Computed values

rev-vdW-DF2//r2SCAN+rVV10 gives the reaction As (adatom) + Si (top layer) → As (top layer) + Si (adatom) (an adatom's exchange into the top layer) on bare Si(001)-2×1 surface (lateral cell area of 2.36 nm²) (remark: not checked against measurements; a bare dimer is flat rather than buckled in some state) an energy of the products relative to the reactants of -0.03 eV.

r2SCAN+rVV10 predicts that the MoSi2(110)/wz-GaN(0001)/MoSi2(110) stack in short circuit (8 cation planes thick, tetragonal MoSi2 strained to fit the film, single domain, planes counted from the interface that the polarization points away from) (remark: not checked against measurements; the electrode is strained by up to 5.8%; an electrode reconstructed; an interface reacted) has a layer-resolved out-of-plane cation–anion polar shift (cation layer 7) of 0.65 angstrom and a layer-resolved out-of-plane cation–anion polar shift (cation layer 8) of 0.42 angstrom.

r2SCAN-D4//ωB97M-V gives the gas-phase reaction SrCp2 + NH3 → SrCp(NH2) + CpH (remark: not checked against measurements; the saddle lies below the separated products; the barrier from the reactants' complex may be much higher) a Δ‡H (one step, 298 K, from separated reactants) of 72.9 kJ mol⁻¹.

r2SCAN meta-GGA predicts that Ti at the Σ13 (431)[-111] symmetric tilt grain boundary in bcc Mo (substituting for Mo, 0.99 solute atoms per nm²) (remark: the solute's site lies off the boundary plane) has a nearest-neighbour Ti–Mo spacing (minimum) of 2.72 angstrom, a net atomic charge of the Ti solute from Bader analysis of 1.24 e and an increase in normal expansion over the pure, solute-free grain boundary of 0.00 angstrom.